Cs2Se (space group Pnma) by r2SCAN+rVV10 → bulk modulus 14 GPa
SrAg(SO4)2 (space group P-1) by DFT-r2SCAN → bulk modulus 56 GPa
SrSi(BO3)2 (space group R-3) by DFT-r2SCAN → bulk modulus 143 GPa
ScPd2Ga (space group P63/mmc) by DFT-r2SCAN → bulk modulus 134 GPa
Co2CrTi3(PO4)6 (space group R3) by r2SCAN+U → bulk modulus 145 GPa
GdC6N9 (space group Cmcm) by DFT-r2SCAN → bulk modulus 31 GPa
marrite (AgPbAsS3) by DFT-r2SCAN → bulk modulus 33 GPa
CaMnO(BO3) (space group Pnma) by r2SCAN+U → bulk modulus 124 GPa
IrPd2In4 (space group I4/mmm) by DFT-r2SCAN → bulk modulus 129 GPa
Tl2Mn(H2P2O7)2·2H2O (space group P-1) by r2SCAN+U → bulk modulus 23 GPa
SrCaCuGe3 (space group Fmmm) by DFT-r2SCAN → bulk modulus 61 GPa
Y3Mg2C (space group Cmmm) by DFT-r2SCAN → bulk modulus 49 GPa